Task: estimate the DFT-LDA result for the cesium tin cadmium chloride Cs2SnCdCl6 (P4/mmm) (with the lattice vectors of Cs2SnGeCl6).
Answer: lowest zone-center optical phonon frequency (negative if imaginary) 33.77 cm^-1

Task: estimate the DFT (PBEsol) result for In3Al4P3As4 (R3m) ((0001) in-plane biaxial strain of -1.6%).
Answer: length of lattice vector a 4.009 Å, unit cell dimension c 70.69 Å, theoretical density 4.279 g/cm^3, mean NN distance 2.466 Å, shortest In–X distance (X in the first shell) 2.498 Å and longest In bond length in the first coordination shell 2.551 Å